Simulation summary

gas-phase reaction BMe2(NH2) → BMe(NH2) + Me by a collision-limit estimate on r2SCAN-D4//PBE0-D3(BJ) (remark: not checked against measurements) => maximum possible log10 k∞ at 200 °C, k∞ in s⁻¹ -25.4, maximum possible log10 k∞ at 300 °C, k∞ in s⁻¹ -17.6, maximum possible log10 k∞ at 400 °C, k∞ in s⁻¹ -12.2
gas-phase reaction Cd(OiPr)2 → Cd(OiPr) + OiPr by a collision-limit estimate on ωB97M-V//PBE0-D3(BJ) (remark: not checked against measurements) => maximum possible log10 k∞ at 200 °C, k∞ in s⁻¹ -12.6, maximum possible log10 k∞ at 300 °C, k∞ in s⁻¹ -6.9, maximum possible log10 k∞ at 400 °C, k∞ in s⁻¹ -2.9
the gas-phase reaction AlMe2(Me-amd) → AlMe(Me-amd) + Me, Me-amd: N,N'-dimethylacetamidinato by a collision-limit estimate on CCSD(T)//PBE0-D3(BJ) (remark: not checked against measurements) => maximum possible log10 k∞ at 200 °C, k∞ in s⁻¹ -20.6, maximum possible log10 k∞ at 300 °C, k∞ in s⁻¹ -13.7, maximum possible log10 k∞ at 400 °C, k∞ in s⁻¹ -9.0
gas-phase reaction GaCp → Ga + Cp by a collision-limit estimate on r2SCAN-D4//PBE0-D3(BJ) (remark: not checked against measurements) => maximum possible log10 k∞ at 200 °C, k∞ in s⁻¹ -20.7, maximum possible log10 k∞ at 300 °C, k∞ in s⁻¹ -14.0, maximum possible log10 k∞ at 400 °C, k∞ in s⁻¹ -9.3
gas-phase reaction W(CO)5(PH3) → W(CO)4(PH3) + CO by a collision-limit estimate on ωB97M(2)//PBE0-D3(BJ) (remark: not checked against measurements) => maximum possible log10 k∞ at 200 °C, k∞ in s⁻¹ -2.8, maximum possible log10 k∞ at 300 °C, k∞ in s⁻¹ 1.0, maximum possible log10 k∞ at 400 °C, k∞ in s⁻¹ 3.6
gas-phase reaction GaMe3(NMe3) → GaMe3 + NMe3 by a collision-limit estimate on PBE0-D3(BJ) (remark: not checked against measurements) => maximum possible log10 k∞ at 200 °C, k∞ in s⁻¹ 9.9, maximum possible log10 k∞ at 300 °C, k∞ in s⁻¹ 11.3, maximum possible log10 k∞ at 400 °C, k∞ in s⁻¹ 12.3
gas-phase reaction CoCp(chd) → CoCp + chd, chd: 1,3-cyclohexadiene by a collision-limit estimate on r2SCAN-D4//PBE0-D3(BJ) (remark: not checked against measurements) => maximum possible log10 k∞ at 200 °C, k∞ in s⁻¹ -14.4, maximum possible log10 k∞ at 300 °C, k∞ in s⁻¹ -8.4, maximum possible log10 k∞ at 400 °C, k∞ in s⁻¹ -4.2
the gas-phase reaction VI2 → VI + I by a collision-limit estimate on CCSD(T)//PBE0-D3(BJ) (remark: not checked against measurements; the program warned about an electronic state; a large T1 diagnostic) => maximum possible log10 k∞ at 200 °C, k∞ in s⁻¹ -19.8, maximum possible log10 k∞ at 300 °C, k∞ in s⁻¹ -13.4, maximum possible log10 k∞ at 400 °C, k∞ in s⁻¹ -9.0
gas-phase reaction Hf(SiH3)(NMe2)3 → Hf(SiH3)(NMe2)2 + NMe2 by a collision-limit estimate on PBE0-D3(BJ) (remark: not checked against measurements) => maximum possible log10 k∞ at 200 °C, k∞ in s⁻¹ -23.6, maximum possible log10 k∞ at 300 °C, k∞ in s⁻¹ -15.9, maximum possible log10 k∞ at 400 °C, k∞ in s⁻¹ -10.5
the gas-phase reaction Sc(OtBu)3 → Sc(OtBu)2 + OtBu by a collision-limit estimate on r2SCAN-D4//PBE0-D3(BJ) (remark: not checked against measurements) => maximum possible log10 k∞ at 200 °C, k∞ in s⁻¹ -32.1, maximum possible log10 k∞ at 300 °C, k∞ in s⁻¹ -23.2, maximum possible log10 k∞ at 400 °C, k∞ in s⁻¹ -16.9
gas-phase reaction TeHCl → TeCl + H by a collision-limit estimate on CCSD(T)//PBE0-D3(BJ) (remark: not checked against measurements; spin-orbit coupling is treated only roughly) => maximum possible log10 k∞ at 200 °C, k∞ in s⁻¹ -12.8, maximum possible log10 k∞ at 300 °C, k∞ in s⁻¹ -7.8, maximum possible log10 k∞ at 400 °C, k∞ in s⁻¹ -4.3
gas-phase reaction [Pb(OEt)2]2 → 2 Pb(OEt)2 by a collision-limit estimate on r2SCAN-D4//PBE0-D3(BJ) (remark: not checked against measurements) => maximum possible log10 k∞ at 200 °C, k∞ in s⁻¹ 1.0, maximum possible log10 k∞ at 300 °C, k∞ in s⁻¹ 4.3, maximum possible log10 k∞ at 400 °C, k∞ in s⁻¹ 6.5